Calculated properties

(101) surface of α-cristobalite SiO$_2$ with 4.9 Q³ silanols/nm², band of the O-H stretch of OH bonded to Ru and Si (one mode per cell) at the reacting site before the step O-Ru(C5H5)* + H2O + H2O → O-Ru(OH)* + CpH + H2O (earlier: RuCp2 binds at O-H and loses Cp as CpH), cell covering 1.6 square nanometres | rev-vdW-DF2 (remark: not checked against measurements) | infrared intensity per cell for polarization perpendicular to the surface 6.4 km/mol